DFT results

We ran SevenNet-l3i5 (machine-learned potential) on the Zr-Au-Cu compound Zr$_3$Au$_3$Cu$_2$ (P$\bar{6}$2m) (remark: doubtful: it relaxed to a cell whose proportions differ from the given one's by over 8%) and found that its C$_{44}$ is 44.80 GPa, its Poisson's ratio (Voigt–Reuss–Hill average) is 0.370, its v$_L$ (polycrystal) is 3.827 km/s, its polycrystalline shear wave velocity is 1.736 km/s and its elastic Debye temperature θ$_D$ is 220.8 K.